Within r2SCAN+rVV10, alpha-hafnium oxyphosphate is found to have a shear modulus of 56 GPa and an elastic modulus (E) of 138 GPa.